compound & symmetry & system & theory & remark & hole conductivity effective mass (directional harmonic mean) [m_0] \\
\hline
LiNbO3-type ZnSnO3 & R3c & - & DFT (r2SCAN) & - & 2.287 \\
K2AlRhSeS3 & Cm & 1 + 1 superlattice & AM05 & doubtful & 1.126 \\